Simulation summary

LAK predicts that SnGeTe2 [No. 12] (C2/m site ordering) (remark: doubtful: it includes the strain energy of another functional's geometry) has an enthalpy of formation of 0.01 eV per atom.

LDA predicts that BiS2 (bismuth disulfide) [No. 164] (remark: doubtful: it includes the strain energy of another functional's geometry) has an enthalpy of formation of -0.19 eV per atom.

LDA predicts that AlSb2PTe5 [P-3m1] (P-3m1 order with 33% unlike pairs) (remark: doubtful: it includes the strain energy of another functional's geometry) has an enthalpy of formation of -0.03 eV per atom.

SevenNet-l3i5 (machine-learned potential) predicts that Sc2InGaO6 [Cm] has an enthalpy of formation of -2.52 eV per atom.

PET-MAD-S 1.6+D3(BJ) (machine-learned potential) predicts that Cs2SnF6 [Fm-3m] has an enthalpy of formation of -3.04 eV per atom.

MS2 predicts that Hf2GeSiO8 [I-4] (remark: doubtful: it includes the strain energy of another functional's geometry) has an enthalpy of formation of -3.01 eV per atom.

r²SCAN+D3(BJ) gives AlB3N3P [Pmm2] an enthalpy of formation of -0.63 eV per atom.

PBE+U gives Pb3V2Ge4O14 [No. 150] an enthalpy of formation of -2.00 eV per atom.

PBEsol gives kappa-Fe3AlC [Pm-3m] an enthalpy of formation of -0.24 eV per atom.

LDA gives Cs2RbPb3I9 [No. 164] an enthalpy of formation of -1.27 eV per atom.

MACE-MPA-0 (machine-learned potential) predicts that AgGaO2 (silver gallium oxide) [No. 123] (remark: doubtful: it includes the strain energy of another functional's geometry) has an enthalpy of formation of -0.85 eV per atom.

PBEsol predicts that Pd4GeSi3 [No. 146] has an enthalpy of formation of -0.44 eV per atom.